Computed values

When FeScMoO4 (Imma, no. 74) is calculated with r2SCAN+U, the net magnetization is 0.00 μB/atom.